| formula | symmetry | system | method | remark | work function φ [eV] |
|---|---|---|---|---|---|
| PdNiSi2 | Pmc21 | (010) surface, 17.8 Å film | GGA-PBEsol | - | 4.25 |
| hexagonal NiSe | P63/mmc | (10-10) surface, 6.3 Å film | r²SCAN | - | 5.20 |
| (010)-oriented monoclinic TaW₂Ge₂Si₄ surface | Cm, no. 8 | 4.6 Å thick layer | r²SCAN | - | 4.54 |
| (111)-oriented beta-MgPd₃ surface | - | 4.5 Å thick layer | GGA-PBEsol | - | 4.75 |
| Sn₃SSe₅ | - | bismuth-for-selenium substitution (site 3 of 5) in a sheet, 1/15 substitution | r²SCAN | doubtful | 5.28 |
| Li | - | (110) film, roughly 11 angstroms thick | r²SCAN | - | 2.91 |
| (100)-oriented orthorhombic IrNiGe₂ surface | Pmn2₁, no. 31 | 5.4 Å thick layer | GGA-PBE | - | 4.66 |
| (010)-oriented MnP-type PdSi surface | - | 6.9 Å thick layer | GGA-PBE | - | 4.60 |